First-principles data

formula & symmetry & case & method & remark & result \\
\hline
HfNb2TaC4 & P2/m & - & WC & - & mean density of states in a window of roughly ±0.2 eV centred on E$_{F}$ 0.342 states/eV per atom \\
NiSn & P63/mmc & on the lattice of AuSn & LDA (VWN) & - & mean density of states in a window of roughly ±0.2 eV centred on E$_{F}$ 0.830 states/eV per atom; avg. Fermi velocity v$_{F}$ 4.946 10⁵ m/s; largest atomic spin magnetic moment 0.000 μB \\
AgCuZnPbSe4 & I-4 & - & LDA & - & mean density of states in a window of roughly ±0.2 eV centred on E$_{F}$ 0.297 states/eV per atom \\
Rh$_{4}$AgLi & Pmmm & +3.6% shear deformation between [010] and [001] & GGA-PBEsol & - & mean density of states in a window of roughly ±0.2 eV centred on E$_{F}$ 1.177 states/eV per atom; E$_{strain}$ 5.626 meV per atom; shear stress 3.663 GPa \\
RuIrGe2 & Pmc21 & - & r²SCAN & - & mean density of states in a window of roughly ±0.2 eV centred on E$_{F}$ 0.339 states/eV per atom \\
Ti$_{3}$C$_{2}$ & R-3m & - & rev-vdW-DF2 & - & mean density of states in a window of roughly ±0.2 eV centred on E$_{F}$ 0.519 states/eV per atom \\
Zr$_{2}$NbCo$_{2}$ & Immm & - & optPBE-vdW & - & mean density of states in a window of roughly ±0.2 eV centred on E$_{F}$ 0.961 states/eV per atom \\
AlBAsSb & Pmm2 & - & PBEsol+SOC & - & mean density of states in a window of roughly ±0.2 eV centred on E$_{F}$ 0.061 states/eV per atom \\
Ti$_{2}$HfRh$_{3}$ & P4/mmm & in the unit cell of Ti$_{2}$NbRh$_{3}$ & LDA & - & mean density of states in a window of roughly ±0.2 eV centred on E$_{F}$ 0.973 states/eV per atom \\
Cr3Al & Fm-3m & on the lattice of Co3Al & r²SCAN & doubtful & mean density of states in a window of roughly ±0.2 eV centred on E$_{F}$ 0.200 states/eV per atom; avg. Fermi velocity v$_{F}$ 2.916 10⁵ m/s; spin polarisation near the Fermi level -70.77 %; largest atomic spin magnetic moment 2.233 μB \\
MnRhPtAl & F-43m & - & r2SCAN+rVV10 & - & mean density of states in a window of roughly ±0.2 eV centred on E$_{F}$ 0.270 states/eV per atom; avg. Fermi velocity v$_{F}$ 6.905 10⁵ m/s; spin polarisation near the Fermi level 41.70 %; largest atomic spin magnetic moment 4.010 μB \\
Sc$_{2}$ZrZn & P4/mmm & - & r2SCAN+rVV10 & - & mean density of states in a window of roughly ±0.2 eV centred on E$_{F}$ 0.983 states/eV per atom \\